We ran DFT (PBEsol) on monoclinic CsLiMn3O6 in C2, #5 and found that its average nearest-neighbor distance at the 6-coordinate Cs site is 2.822 Å.